Formula & Space group & Theory & Permittivity at 633 nm (ε1) & Permittivity at 633 nm (ε2) \\
\hline
Ti$_4$GaSi & P4/mcc & r²SCAN & 1.3 & 22 \\
Ti$_3$NbPt$_{12}$ & P4/mmm & r²SCAN & 24 & 42 \\
AuNb$_2$Se$_4$ & P3m1 & r2SCAN+rVV10 & 14 & 6.2 \\
TaV$_5$C$_3$ & C2/m & r²SCAN & 2.9 & 21 \\
BaMgIn$_2$Ge & Imm2 & r²SCAN & 4.7 & 21 \\
Ag$_5$Au$_4$Sn & C2/m & r²SCAN & -16 & 9.5 \\
ZrTa$_2$Ru & Immm & r²SCAN & 2.9 & 36 \\
BaPdIn$_2$Ge & I4mm & r²SCAN & 2.9 & 22 \\
CaAg3Sb2 & Immm & r²SCAN & 16 & 25 \\
Ag$_3$TeSe$_2$ & P2$_1$/m & r2SCAN+rVV10 & 3.5 & 11 \\
RhCu$_5$Zn$_6$ & Cmmm & r²SCAN & -13 & 9.4 \\
Ca$_2$Rh$_2$In & Immm & r²SCAN & -0.81 & 14 \\
Hf2CoRh & P4/mmm & r²SCAN & 4.5 & 15 \\
V2MnB2 & P4/mbm & r²SCAN & 5.8 & 27 \\
Mg2Rh3Ga & Cmmm & r²SCAN & -2.8 & 14 \\
V$_4$WMo$_3$ & Pmmm & r²SCAN & -0.46 & 27 \\